DFT results

monoclinic RbGeI3 (P2_1/m); DFT-PBEsol; formation energy: -1.12 eV per atom
cubic Ta6AgAl (Pm-3), (001) plane strained biaxially by +0.75%; DFT (LDA); density: 14.95 g/cm³; mean distance to the nearest neighbour: 2.630 Å; shortest distance from Al to its first shell of neighbours: 2.854 Å; longest distance from Al to its first shell of neighbours: 2.878 Å; strain normal to the (001) plane: -0.518 %
monoclinic GeSi7 (Pm), -1.2% uniaxial deformation along [001]; PET-MAD-S 1.6 (machine-learned potential); volume: 20.3 Å³ per atom
hexagonal NbW2MoS8 (P-6m2); rVV10 (remark: doubtful); density of states within about 0.4 eV of the Fermi level: 0.188 states/eV per atom
Sn2As2O7 (P21/c); MACE-MPA-0 (machine-learned potential); volume: 17.7 Å³ per atom
GdMnGe2O7 (Cmme); PBE+U; formation energy: -2.53 eV per atom
CsMgF3 (Pm-3m), +3% uniaxial strain along [111]; GW (G₀W₀@PBE); computed band gap: 10.33 eV
epsilon-TaN (P-62m), (0001) plane strained biaxially by -3%; LDA (VWN); density of states within about 0.2 eV of the Fermi level: 0.096 states/eV per atom